{"formula": "titanium disilicide", "sg": "No. 70", "case": "unsupported (111) film with a thickness of 1.24 nm, made, shortest axis a, longest axis c, slab of 20 atomic planes terminated by Si on both sides, cut 0.28 Å above the next Si plane, top face carrying an ordered N layer at 4.4 atoms nm⁻²", "xc": "DFT (r2SCAN)", "N height above the topmost atom of the film [angstrom]": -0.14, "d_min(N_ads–Si) [angstrom]": 1.72, "d_min(N_ads–Ti) [angstrom]": 2.01}